Computed values

When tetragonal AlGa₃As₄ (#121) is calculated with MPB, on r2SCAN+rVV10 with the gap of HSE06, the smallest centre-to-centre separation of a waveguide pair at λ = 1550 nm is 1120 nm.

We ran r2SCAN on tetragonal AlCd₄LiAs₄ (#111) and found that its ΔH_f is -0.3 eV atom⁻¹.

When BaRu2H6 (Fd-3m) is calculated with r2SCAN, the ρ_calc is 6.66 g/cm³ and the energy relative to competing phases is 31 meV per atom.

We ran Boltzmann equation in the hybrid HSE06 on rhombohedral SrAlGeO₆B (#148) and found that its ratio of coherences' conductivity κ_C to total lattice thermal conductivity at 300 K (Boltzmann equation, HSE06) is 4.27 %, its κ_L,max/κ_L,min (HSE06, 300 K) is 3.2, its lowest principal lattice thermal conductivity κ_lat at T = 300 K with the HSE06 hybrid functional is 3.60 W/mK, its mode-averaged phonon linewidth normalized by frequency at 300 K with the HSE06 hybrid functional is 1.3 % and its mean phonon thermal conductivity at 300 K from Boltzmann transport with the HSE06 hybrid functional is 8.85 W/mK.

We ran r2SCAN on the (010) facet of orthorhombic Zn₂MgO₃ (#44) and found that its ionisation energy is 6.3 eV.

We ran r2SCAN on tetragonal GaNbTi₂H (#123) (spin-orbit: if heavy) and found that its logarithmic average phonon frequency ω_log in r2SCAN, including any spin-orbit correction is 12.2 meV, its clean-limit λ_L (r2SCAN, SOC-corrected where applicable) is 80 nm, its r2SCAN superconducting coherence length in the clean limit, including any spin-orbit correction is 12 nm, its relative spread of the superconducting gap over the Fermi surface (r2SCAN, with any SOC correction) is 78 % and its λ⟨ω²⟩ (r2SCAN, with any SOC correction) is 431 meV².

We ran r2SCAN+U on monoclinic NiCl₂O₄ (#15) and found that its ρ_calc is 3.17 g/cm³ and its energy relative to competing phases is 84 meV per atom.

When orthorhombic CeSrBaO₄ (#26) is calculated with HSE06, the HSE06 maximum zone-center phonon frequency without the non-analytical term correction is 576 cm^-1, the maximum IR mode intensity calculated with HSE06 is 1060 km/mol per formula unit, the total IR intensity per unit volume (HSE06) is 46.80 km/mol per Å³ and the fraction of the total IR intensity in the strongest line (HSE06) is 19 %.